1. clean TiN(100), ethanol adsorbed, in-plane cell area 1.16 nm²: r2SCAN+rVV10 minimum O(molecule)–Ti(surface) distance 2.28 Å, minimum H(molecule)–N(surface) distance 2.18 Å, Bader charge of the adsorbate -0.03 e